{"compound": "Mo5Ta4Ti", "space_group": "P4/mmm", "method": "optPBE-vdW", "remark": "doubtful: it includes the strain energy of another functional's geometry", "formation energy [eV per atom]": -0.15}
{"compound": "InAl2GaCo3", "space_group": "C2/m", "method": "SevenNet-l3i5 (machine-learned potential)", "formation energy [eV per atom]": -0.34}
{"compound": "SnInRu", "space_group": "P4/mbm", "method": "r2SCAN-L", "remark": "doubtful: it includes the strain energy of another functional's geometry", "formation energy [eV per atom]": -0.09}
{"compound": "InZn2Au2", "space_group": "P4/mbm", "method": "PET-OMat-S (machine-learned potential)", "formation energy [eV per atom]": -0.17}
{"compound": "Zn2CaCs2S4", "space_group": "C2/m", "method": "DFT (r2SCAN)", "formation energy [eV per atom]": -1.49}
{"compound": "AgHg2AlTe4", "space_group": "I-42m", "method": "DFT (r2SCAN)", "formation energy [eV per atom]": -0.32}
{"compound": "Al2Ir3Mn", "space_group": "P-3m1", "method": "hybrid DFT (HSE06)", "remark": "doubtful: it includes the strain energy of another functional's geometry", "formation energy [eV per atom]": -0.95}
{"compound": "Nb2Hf2C3", "space_group": "C2/m", "method": "DFT (PBEsol)", "formation energy [eV per atom]": -0.82}
{"compound": "Co2Fe2Mn", "space_group": "P3m1", "method": "DFT (r2SCAN)", "remark": "doubtful: it includes the strain energy of another functional's geometry", "formation energy [eV per atom]": 0.42}
{"compound": "VLiF4", "space_group": "Cmmm", "method": "DFT (r2SCAN)", "formation energy [eV per atom]": -3.28}
{"compound": "Ni8Y2SiGe", "space_group": "Immm", "method": "DFT (PBEsol)", "formation energy [eV per atom]": -0.59}
{"compound": "Mo3WP6SbAs", "space_group": "Cm", "method": "hybrid DFT (HSE06)", "formation energy [eV per atom]": -0.43}